Simulation summary

r2SCAN+rVV10 gives RuCpEt(CO)2 adsorbed on Ru(0001), with a quarter layer of O in hcp hollows (2×2) (adsorbed as the whole molecule, 0.99 per square nanometre) (remark: at best metastable, as a reacted form is lower in r2SCAN+rVV10) a shortest bond from adsorbate C to surface Ru of 2.17 angstrom, a shortest bond from adsorbate O to surface Ru of 2.15 angstrom, a largest Ru-C bond length change upon adsorption of 0.137 angstrom, a largest C-O bond length change upon adsorption of 0.087 angstrom and a largest C-C bond length change, adsorbed minus free molecule of -0.024 angstrom.